Simulation summary

SiO2 on Si(111) (model 2), Si atom (bonded to 3 O at 1.61 to 1.63 Å and 1 Si at 2.34 Å; 4.0 Å from the defect's centre; 0.6 Å into the amorphous SiO2 from the interface) at a Si dangling bond (backed by three O) (charge 0; spin moment 1 μB; 1.2 Å into the amorphous SiO2 from the interface) in a stack
functional: r2SCAN ΔSCF on HSE06 geometries
remark: atoms' shifts narrowly missed their lab check; one small model of the interface; the mean of any spin-split line; the frozen core made Si's shifts 12% too large in test molecules; includes this model's interface dipole
Si 2p core-level shift relative to the mean binding energy inside defect-free Si: 2.64 eV